Calculated properties

| compound | symmetry | case | method | remark | calculated band gap [eV] | observed |
|---|---|---|---|---|---|---|
| tetragonal Hf₂CoIn | No. 123 | no spin | HSE06 | - | 0.0 | - |
| monoclinic ZrPd₂CoSi₄ | No. 6 | - | LDA | - | 0.0 | - |
| stannite Cu₂HgGeS₄ | No. 121 | -3% biaxial strain in the (110) plane, other dimensions held | PBEsol | doubtful: the gap is so narrow that the bands may be crossed or inverted | 0.1 | unstrained Cu2HgGeS4 (high-temperature orthorhombic, Pmn21): band gap = 1.6 eV |
| trigonal BaLuP₂O₈ | No. 164 | at 4 GPa | HSE06 | - | 0.0 | - |
| monoclinic Cu₄Zn₂SiGeS₈ | No. 5 | +3% uniaxial strain along [010], other dimensions held | BEEF-vdW | - | 1.0 | - |
| Ni5Al3 | P3m1 | spins ferromagnetic | r2SCAN | - | 0.0 | - |
| tetragonal ZrMnPd₆ | No. 123 | - | PBEsol+DMFT | - | 0.0 | - |
| orthorhombic Zr₂Ti₄GeAs₂ | No. 38 | - | r2SCAN | - | 0.0 | - |
| orthorhombic InGa₃PSb₃ | No. 38 | +1.5% biaxial strain in the (100) plane | PBE0 | - | 1.0 | - |
| Ni3PdPt4Sn4 | Cm | - | LDA | - | 0.0 | - |
| triclinic ZnAg₂SiTe₃S | No. 1 | - | HSE06 | - | 1.8 | - |
| Co3CuIn4 | P3m1 | - | HISS | - | 0.0 | - |